Computed values

## ferroelectric orthorhombic hafnium oxide, F–C complex (F$_{O}$–C$_{O}$), charge +2, spin 1/2, on the O site with 3 Hf at a mean 2.10 Å and the O site with 3 Hf at a mean 2.10 Å, about C1 symmetry, nucleus: F with 3 Hf at 2.15 to 2.43 Å, part of the defect, 2.76 Å from the atom with the most spin
PBEsol on HSE06 geometries results
remark: the electron may be partly the host's own
net spin on the atom (in its Voronoi cell): 0.018 electrons

## alpha-cristobalite SiO$_2$ (101) surface carrying 4.9 × 10¹⁴ single silanols/cm², band of the bend of CH bonded to two C and Zr (the 2nd highest in wavenumber of 6 such; one mode per cell) at the reacting site after the step O-SiMe3* + ZrCp(NMe2)3 → O-Zr(C5H5)(NMe2)2* + SiMe3(NMe2) (earlier: SiMe3(NMe2) binds at O-H and loses NMe2 as HNMe2), 1.6 nm² cell
r²SCAN+rVV10 results
remark: such values missed their lab check in r2SCAN+rVV10; the product may have lower forms
harmonic wavenumber: 1288 cm-1
harmonic wavenumber with D in place of H: 1009 cm-1